Computed values

We ran optB88-vdW on MoTaW2 (space group No. 99) (using the TiTaW2 cell parameters) and found that its computed band gap is 0.00 eV.
When GaAl2PAs2 (space group No. 156) is calculated with HSE06@PBE, the computed band gap is 1.92 eV.